compound, symmetry, case, theory, remark, result, experimental value
Mg2Zn3O5, R-3m, "Y substituting for Mg, 1 in 8", optB88-vdW, -, theoretical maximum gap around the Fermi energy 2.107 eV; theoretical gap between the highest occupied and lowest unoccupied levels 0.000 eV, "Zn0.6Mg0.4O (alloy, wurtzite, P63mc): optical gap 4.35 eV (film, 298 K, direct-gap plot, excitonic edge, barrier layer, optical transmittance)"
BiSc3O4Se2, Amm2, -, PBE, -, volume per atom 16 Å3/atom, -
wurtzite cadmium telluride (11-20), P63mc, 6.9 Å thick film, PBEsol, -, surface energy per unit area 0.3 J/m^2, -
MoTiN, I41md, -, PBEsol, -, E_form -1.0 eV/atom, -
Bi3SbTe6, -, sheet, PBE, -, unit cell dimension a 4.397 Å; b lattice parameter 7.629 Å; separation of the outermost nuclei along the surface normal 7.553 Å, -
wolframite nickel tungstate (001), -, 9.9 Å thick film, PBE, -, surface energy per unit area 1.1 J/m^2, -
Al5P3As2 (11-20), R3m, 4.0 Å thick film, LDA, -, theoretical direct band gap 2.163 eV, -
HfZrO4, I41/a, -, r²SCAN, -, theoretical direct band gap 4.879 eV, -
rock-salt barium oxide, Fm-3m, -, PBEsol, -, total (electronic + ionic) dielectric constant 102, "static permittivity 34 (at 248 and 333 K, 600 MHz)"
Al2Ni (001), Immm, 12.0 Å thick film, r²SCAN, -, DOS within ~0.2 eV of E_F 0.466 states/eV per atom, -
ZnCdS2 (11-20), R3m, 3.9 Å thick film, PBE, -, electron affinity χ 3.4 eV, -
ZnMg2O3 (11-20), P-3m1, 9.0 Å thick film, rigid-ion Morse (force field), -, surface energy per unit area 2.0 J/m^2, -
Sn3SSe5, R3, "sheet, 1-layer-thick film", PET-MAD-S 1.6+D3(BJ) (machine-learned potential), -, E_form -0.4 eV/atom, -
Zn2MgSeTe2 (010), Imm2, 4.3 Å thick film, PBEsol, -, ionization energy 5.4 eV, -
Ga2InSbAs2, P3m1, "Zn-for-Ga substitution (Zn_Ga) (next to 1 As and 3 Sb), substitution level 1/8", PBEsol+D3(BJ), -, DOS within ~0.4 eV of E_F 0.115 states/eV per atom, -
tetratantalum hafnium pentacarbide, C2/m, "neutral C vacancy (V_C) (next to 6 Ta), simulation box of 30 atoms", optB88-vdW, -, DOS within ~0.4 eV of E_F 0.295 states/eV per atom, -
TiBeCTe (11-20), R3m, 5.0 Å thick film, PBEsol, "doubtful: the cells may differ in a second way, such as a distortion that only some of them made, so their differences needn't come from the stated change", surface energy per unit area -0.1 J/m^2, -
Zn2Mg3O5 (100), C2/m, 17.3 Å thick film, r²SCAN, -, average nearest-neighbour interatomic distance 2.027 Å; film thickness (nucleus to nucleus) 16.12 Å; minimum nearest-neighbour distance 1.874 Å, -
MoWTa (100), I4mm, 4.8 Å thick film, PBE, doubtful: it includes the strain energy of another functional's geometry, surface energy per unit area 3.8 J/m^2, -
LiNaH4N2, Fdd2, -, r²SCAN, doubtful: the cell and its end members may not have kept one structure, NaH2N–LiH2N mixing energy (Fddd endmembers as reference) 13.88 meV per atom, -
GaTlSeTe, R3m, "sheet, 1-layer-thick film", PBEsol+D3, doubtful, ionization energy 5.2 eV, -
Hf4CN3, Pm-3m, -, optB88-vdW, -, DOS within ~0.4 eV of E_F 0.277 states/eV per atom, -
tin (0001), P63/mmc, H-capped slab of thickness 7.7 Å, LDA, -, electron affinity χ 4.3 eV, -
Ru3W (0001), P63/mmc, 4.3 Å thick film, PBEsol, -, theoretical VBM–CBM gap 0.0 eV, -